formula	case	theory	result
TS for the abstraction BCl3 + SiH3 → BCl2 + SiH3Cl in the gas phase	doublet-state reaction	ωB97X-D3(BJ)	r_B–Cl (breaking bond) 2.35 Å; Mayer bond order for the B-Cl bond being cleaved 0.37; forming Si–Cl bond length 2.13 Å; MBO of the forming Si–Cl bond 0.91
gaseous BCl(PH3)⁺	doublet, cation of: chloro(phosphine)boron	ωB97X-D3(BJ)	d(B–Cl) 1.660 Å; d(B–P) 1.933 Å; angle between the B–Cl and B–P bonds 129 °
TS of the protolysis BCl3(g) + HCOOH(g) → BCl2OCHO(g) + HCl(g)	on the singlet potential energy surface	ωB97X-D3(BJ)	r_B–Cl (breaking bond) 2.28 Å; Mayer bond order for the B-Cl bond being cleaved 0.52; r_H–O (breaking bond) 1.42 Å; Mayer bond order for the H-O bond being cleaved 0.23; forming B–O bond length 1.44 Å; MBO of the forming B–O bond 1.04
reactant-side complex along the gas-phase abstraction path from BCl3 + SiH3 to BCl2 + SiH3Cl	multiplicity: doublet	ωB97X-D3(BJ)	B-Cl bond length (bond that breaks during the reaction) 1.79 Å; B-Cl MBO (bond broken on reaction) 1.21; Si–Cl distance (bond formed in the reaction) 3.07 Å; MBO(Si–Cl) for the bond formed during the reaction 0.08